Calculated properties

crystal	space group	system	theory	result
Sn5Ge3Si4	P1	-	DFT (r2SCAN)	length of lattice vector a 4.210 Å; lattice parameter b 7.322 Å; unit-cell parameter c 11.18 Å
Cs4ClI3	Cmmm	Rb substituting for Cs (next to 1 Cl and 5 I), 1 in 16	DFT (r2SCAN)	length of lattice vector a 10.73 Å; lattice parameter b 15.18 Å; unit-cell parameter c 5.347 Å; ⟨d_NN⟩ (dopant site, 6-fold coordination) 3.690 Å; volume change per atom -0.936 %
Ta2Nb4VN7	P-6m2	S substituting for N (site 4 of 4), 14.3% S	DFT (r2SCAN)	length of lattice vector a 2.967 Å; unit-cell parameter c 20.44 Å; ⟨d_NN⟩ (dopant site, 6-fold coordination) 2.399 Å; volume change per atom 5.660 %
Sn2GeSi9	P3m1	substitutional Ga impurity at the Ge site, site fraction 1/4	DFT (r2SCAN)	length of lattice vector a 3.956 Å; unit-cell parameter c 19.89 Å; ⟨d_NN⟩ (dopant site, 4-fold coordination) 2.495 Å; volume change per atom -0.119 %
Ba2TiSnO6	Pmm2	H substituting for O (site 2 of 5), 4.17% H	DFT-PBEsol	length of lattice vector a 4.066 Å; lattice parameter b 8.090 Å; unit-cell parameter c 4.065 Å; ⟨d_NN⟩ (dopant site, 2-fold coordination) 2.121 Å; volume change per atom 0.039 %
sodium calcium pyrophosphate	P-1	-	DFT-PBEsol	length of lattice vector a 5.405 Å; lattice parameter b 7.093 Å; unit-cell parameter c 8.863 Å
La7Ni16	Fmm2	-	DFT (r2SCAN)	length of lattice vector a 10.28 Å; lattice parameter b 10.29 Å; unit-cell parameter c 14.37 Å
CuHg2BSe4	I-4	Zn substituting for B, 1 in 5	DFT (r2SCAN)	length of lattice vector a 5.793 Å; unit-cell parameter c 10.95 Å; ⟨d_NN⟩ (dopant site, 4-fold coordination) 2.414 Å; volume change per atom 2.328 %
Ra2AsI	R-3m	-	hybrid DFT (HSE06)	length of lattice vector a 4.974 Å; unit-cell parameter c 25.80 Å; crystal density 5.894 g/cm^3; mean distance to the closest neighbouring atom 3.481 Å; min. internuclear distance 3.359 Å
Mg2Si2P3As	C2	substitutional S impurity at the P site (site 1 of 2), with 16.7% sulfur	DFT (r2SCAN)	length of lattice vector a 12.28 Å; lattice parameter b 5.645 Å; unit-cell parameter c 5.769 Å; ⟨d_NN⟩ (dopant site, 4-fold coordination) 2.482 Å; volume change per atom 1.115 %
CaNiGa6	P4/mmm	Zn substituting for Ga (5-fold site), 1 in 24	DFT (r2SCAN)	length of lattice vector a 4.172 Å; unit-cell parameter c 8.076 Å; ⟨d_NN⟩ (dopant site, 5-fold coordination) 2.507 Å; volume change per atom -0.393 %
Pb7S5Se2	C2/m	substitutional Bi impurity at the Pb site (site 1 of 4), site fraction 1/21	DFT (r2SCAN)	length of lattice vector a 7.412 Å; lattice parameter b 4.253 Å; unit-cell parameter c 24.49 Å; ⟨d_NN⟩ (dopant site, 6-fold coordination) 2.871 Å; volume change per atom -0.021 %
PbSnSSe	Cm	substitutional Bi impurity at the Sn site (5-fold site), site fraction 1/6	DFT (r2SCAN)	length of lattice vector a 14.74 Å; lattice parameter b 4.156 Å; unit-cell parameter c 8.812 Å; ⟨d_NN⟩ (dopant site, 5-fold coordination) 2.904 Å; volume change per atom -0.642 %
Ga2SeS	-	isolated sheet	DFT (r2SCAN)	length of lattice vector a 3.682 Å; lattice parameter b 6.368 Å; thickness between the outermost atoms 4.822 Å
La3YSb4	Cmmm	substitutional Lu impurity at the Y site, site fraction 1/4	DFT (r2SCAN)	length of lattice vector a 9.144 Å; lattice parameter b 12.94 Å; unit-cell parameter c 4.578 Å; ⟨d_NN⟩ (dopant site, 6-fold coordination) 3.146 Å; volume change per atom -0.361 %
Hg2Zn2SeTe3	Pm	-	DFT (r2SCAN)	length of lattice vector a 7.639 Å; lattice parameter b 4.403 Å; unit-cell parameter c 14.66 Å